First-principles data

We ran r²SCAN on CoY2S (space group No. 63) and found that its compression modulus is 81 GPa.

We ran r²SCAN+rVV10 on RuK2Br4Cl2 (space group No. 12) and found that its K 3p electron count per atom (filled states) is 6.0, its occupied K 3p band center relative to the valence band maximum is -12.79 eV, its Ru 4d electron count per atom (filled states) is 6.4, its occupied Ru 4d band center relative to the valence band maximum is -3.27 eV, its Br 4p electron count per atom (filled states) is 5.4 and its occupied Br 4p band center relative to the valence band maximum is -2.21 eV.